Calculated properties

[r²SCAN+U] manganese niobium oxide (MnNbO4) (space group #12): cV(298 K) = 0.530 kJ/(kg K)
[r²SCAN + SOC] Ga4BiAs3 (space group Amm2), electrons (remark: The undoped crystal's own electrons and holes change the coefficient by 10 μV/K or more up to 10¹⁹ per cm³ at 300 K, up to 10¹⁹ at 600 K and up to 10²⁰ at 900 K, and the second set's often at heavier doping and lower temperature too. Those values hang on the overlap, and on giving electrons and holes the same relaxation time. r2SCAN can close a real gap. HSE06 gives these bands a gap of 0.04 eV): S (900 K, doping 1e+18 cm⁻³) = -48 μV K⁻¹, S (900 K, doping 1e+19 cm⁻³) = -63 μV K⁻¹, S (900 K, doping 1e+20 cm⁻³) = -138 μV K⁻¹